Crystal	Symmetry	System	Theory	Remark	Result
BF5Li2	I41/amd	neutral B vacancy (VB), 32 atoms/cell	LAK	doubtful: the cell, or its vacuum, may be too small for this result	total magnetization of the cell 1 μ_B; maximum local spin moment 0.259 μ_B
MgO7Zn6	Cm	neutral H in an interstitial position (H_i), 28-atom cell, μi = μi(pure element)	PBEsol	-	formation energy 1.21 eV
MgSe3TeZn3	R3m	-	PBEsol	-	volume per atom 24.7 Å³/atom
Ge3SeSn2Te4(100) surface	Imm2	4.2-Å-thick slab	SevenNet-0 (machine-learned potential)	-	surface formation energy 0.15 J m-2